Simulation summary

ordered In$_{0.25}$Al$_{0.75}$Sb (I-42m) / HSE / computed least direct gap: 1.72 eV
niobium vanadium oxide (NbVO$_5$) (P4/n) / HSE / computed least direct gap: 3.42 eV
AgGaP$_2$S$_6$ (Pbca) / HSE / computed least direct gap: 3.33 eV
MoTe$_2$O$_7$ (P-1) / HSE / computed least direct gap: 4.13 eV / computed band gap with spin-orbit coupling: 3.96 eV
YMgAlSiO$_6$ (Ibca) / HSE / computed least direct gap: 6.47 eV / computed band gap with spin-orbit coupling: 6.47 eV
KTl$_3$Cr$_2$V$_2$Cl$_{10}$F$_2$ (P1) / HSE / computed least direct gap: 2.86 eV / computed band gap with spin-orbit coupling: 2.49 eV
potassium molybdenum oxide (KMoO$_2$) (R-3m) / r²SCANh / computed least direct gap: 2.83 eV / computed band gap with spin-orbit coupling: 2.80 eV / density: 5.19 g/cm³ / energy above competing phases: 188 meV/atom
barite-type strontium tetrafluoroberyllate / HSE / computed least direct gap: 9.91 eV
MgZnPBr (Pna2$_1$) / HSE / computed least direct gap: 3.66 eV / computed band gap with spin-orbit coupling: 3.65 eV / density: 2.86 g/cm³ / energy above competing phases: 96 meV/atom
orthorhombic perovskite CaCrO$_3$ / r²SCAN+U / computed least direct gap: 0.81 eV
sodium tin phosphide (NaSnP) (P-3m1) / HSE / computed least direct gap: 1.82 eV
AgMg3GaTe5 (C222) / HSE / computed least direct gap: 1.86 eV / computed band gap with spin-orbit coupling: 1.60 eV
SrCaMg4N4 (P-3m1) / HSE / computed least direct gap: 3.08 eV / computed band gap with spin-orbit coupling: 3.07 eV / density: 3.42 g/cm³ / energy above competing phases: 3 meV/atom
Zn$_5$SbO$_7$F (Cm) / HSE / computed least direct gap: 3.06 eV / density: 6.05 g/cm³ / energy above competing phases: 13 meV/atom
thallium neodymium selenide (TlNdSe$_2$) (R-3m) / r²SCANh (remark: 4f levels left out) / computed least direct gap: 2.76 eV / computed band gap with spin-orbit coupling: 1.91 eV
Al$_2$Ge$_2$O$_7$ (P-1) / HSE / computed least direct gap: 5.35 eV / computed band gap with spin-orbit coupling: 5.32 eV